monoclinic MoCrSb4 (space group P2/m, #10) by PBEsol => shortest distance from Cr to its first shell of neighbours 2.675 Å, longest distance from Cr to its first shell of neighbours 2.699 Å